DFT results

## tetragonal Ba122 (I4/mmm), uniaxial strain ε = +0.8% along [001]
PBE results
electronic density of states near the Fermi level (within about 0.2 eV): 0.721 states/eV per atom
energy relative to the unstrained structure: 0.241 meV per atom
applied uniaxial stress (σ > 0 for tension): 0.415 GPa

## WTiO₄ (Cmmm), -1.5% equibiaxial strain in (100), other strain components zero
PBEsol results
electronic density of states near the Fermi level (within about 0.2 eV): 0.563 states/eV per atom
energy relative to the unstrained structure: 9.948 meV per atom
mean in-plane stress (negative in compression): -10.37 GPa

## MnFeNi (P3m1), +3.6% shear strain between [0001] and [1-100]
WC results
electronic density of states near the Fermi level (within about 0.2 eV): 1.278 states/eV per atom
average electron speed at the Fermi level: 2.795 10⁵ m/s

## ZrMoGeSi₃ (Amm2), uniaxial strain ε = -2.25% along [100]
r2SCAN results
electronic density of states near the Fermi level (within about 0.2 eV): 0.361 states/eV per atom

## Hf₇V (P-6m2)
PBEsol results
remark: doubtful: the average over energy may be far from the value at the Fermi level itself, and can even change the other way
electronic density of states near the Fermi level (within about 0.2 eV): 1.213 states/eV per atom

## Re₃B (Cmcm), at 20 GPa
LDA (VWN) results
electronic density of states near the Fermi level (within about 0.2 eV): 0.534 states/eV per atom

## RuCo (R-3m)
PBEsol results
remark: not the ground state
electronic density of states near the Fermi level (within about 0.2 eV): 1.379 states/eV per atom
average electron speed at the Fermi level: 4.053 10⁵ m/s
degree of spin polarisation around E_F: -8.30 %
maximum local spin moment: 0.917 Bohr magnetons
relative energy E_rel (reference: P3m1 structure): 65.73 meV per atom

## FeNi₃B₂ (Fmm2), uniaxial strain ε = +3% along [010]
AM05 results
remark: not the ground state
electronic density of states near the Fermi level (within about 0.2 eV): 0.807 states/eV per atom
degree of spin polarisation around E_F: -29.87 %
maximum local spin moment: 1.885 Bohr magnetons